Calculated properties

[PET-MAD-S 1.6 (machine-learned potential)] RaBiSbO6 (C2): energy of mixing from RaBi2O6 and RaSb2O6 in the P-31m structure = -10.20 meV/atom